First-principles data

orthorhombic Fe₂Ni in Immm | DFT (r2SCAN) (remark: doubtful: it relaxed to a cell whose proportions differ from the given one's by over 8%) | formation energy: -0.04 eV/atom
monoclinic Fe₅Co₂ in C2/m | MACE-MPA-0 (machine-learned potential) | formation energy: -0.02 eV/atom
orthorhombic Ir₃Co₁₃ in Cmm2 | BEEF-vdW (remark: doubtful: it includes the strain energy of another functional's geometry) | formation energy: 0.05 eV/atom
tetragonal SrPtIn₆ in P4/mmm | DFT (PBEsol) | formation energy: -0.37 eV/atom
tetragonal Ba₂CaRuO₆ in I4/m | DFT (PBEsol) (remark: not the ground state) | formation energy: -2.33 eV/atom
tetragonal Pb₂CdSSe₂ in I4mm | DFT (r2SCAN) | formation energy: -0.65 eV/atom
orthorhombic Ti₅Ga₆ in Cmmm | BEEF-vdW (remark: doubtful: it includes the strain energy of another functional's geometry) | formation energy: -0.37 eV/atom
hexagonal Hf₂ZrMo₃N₆ in P6̄2m | hybrid DFT (HSE06) (remark: doubtful: it includes the strain energy of another functional's geometry) | formation energy: -0.97 eV/atom
rhombohedral NaFeF₆ in R3̄ | hybrid DFT (HSE06) (remark: doubtful: it includes the strain energy of another functional's geometry) | formation energy: -2.00 eV/atom
tetragonal CaLaAg in I4mm | RPA@r2SCAN (remark: doubtful: it includes the strain energy of another functional's geometry) | formation energy: -0.09 eV/atom
orthorhombic ordered Cd₀.₂₅Hg₀.₇₅S₀.₂₅Te₀.₇₅ in Pmm2 | hybrid DFT (HSE06) (remark: doubtful: it includes the strain energy of another functional's geometry) | formation energy: -0.34 eV/atom
rhombohedral RbNa₂Au₃BiSb in R3m | DFT (LDA) | formation energy: -0.32 eV/atom
cubic Nb₆GaBi in Pm3̄ | WC (remark: doubtful: it includes the strain energy of another functional's geometry) | formation energy: -0.08 eV/atom
monoclinic MgZnHg₄S₆ in Cm | PET-OMat-S+D3(BJ) (machine-learned potential) | formation energy: -0.52 eV/atom
tetragonal Ca₃CuN₂O in P4/mmm | r2SCAN+D3(BJ) | formation energy: -1.47 eV/atom
BiS2 in C2/c | DFT (PBEsol) | formation energy: -0.24 eV/atom
orthorhombic Na₂SnBr₄ in Cmmm | PET-OMat-S (machine-learned potential) | formation energy: -1.37 eV/atom
InCu2Sb in P4/mmm | AM05 (remark: doubtful: it includes the strain energy of another functional's geometry) | formation energy: 0.23 eV/atom
cubic NiZnAs in F4̄3m | DFT (LDA) (remark: doubtful: it includes the strain energy of another functional's geometry) | formation energy: -0.24 eV/atom
rhombohedral TiFeO₃ in R3̄c | DFT (LDA) (remark: not the ground state; doubtful: it includes the strain energy of another functional's geometry) | formation energy: -2.19 eV/atom [lab value: TiFeO3 (ilmenite, R-3): formation enthalpy -1231.9 kJ/mol (298.15 K)]
monoclinic Pb₃Zn₃SeTe₅ in P2/m | DFT (r2SCAN) | formation energy: -0.33 eV/atom
monoclinic ZrCrSe₄ in P2/m | PET-OMat-S (machine-learned potential) (remark: doubtful: it includes the strain energy of another functional's geometry) | formation energy: -0.86 eV/atom
Au2Al in P63/mmc | DFT (r2SCAN) | formation energy: -0.25 eV/atom [lab value: Au2Al (phase not stated): formation enthalpy -25 kcal/mol (298 K)]
orthorhombic Zr₂NiAu in Pmc2₁ | DFT (PBEsol) | formation energy: -0.49 eV/atom
monoclinic Cd₂V₃O₈ in C2/m | TPSS (remark: doubtful: it includes the strain energy of another functional's geometry) | formation energy: -1.98 eV/atom
LaNi2C4 in I41/amd | DFT (r2SCAN) | formation energy: 0.58 eV/atom
rhombohedral Na₂Hg₂CaBi₂ in R3̄m | SCAN+rVV10 | formation energy: -0.43 eV/atom
Mo3C in Pnma | DFT (r2SCAN) | formation energy: 0.02 eV/atom
Li2MgGeS4 in I-4 | DFT (PBEsol) | formation energy: -1.05 eV/atom
orthorhombic Cs₂CdS₂ in Ibam | DFT (LDA) (remark: doubtful: it includes the strain energy of another functional's geometry) | formation energy: -1.23 eV/atom
monoclinic NiPdTi₂ in Pm | DFT (PBEsol) | formation energy: -0.44 eV/atom
trigonal CsZnIrCl₆ in P312 | DFT (LDA) (remark: doubtful: it includes the strain energy of another functional's geometry) | formation energy: -1.26 eV/atom